{"formula": "PtNiSi2", "sg": "Pmc2_1, no. 26", "xc": "GGA-PBEsol", "remark": "doubtful: it includes the strain energy of another functional's geometry", "energy of formation [eV per atom]": -0.65}
{"formula": "CrSiTe3", "sg": "R-3, no. 148", "case": "2D slab, 1 ML", "xc": "PET-OMat-S (machine-learned potential)", "remark": "doubtful: it includes the strain energy of another functional's geometry", "energy of formation [eV per atom]": -0.19}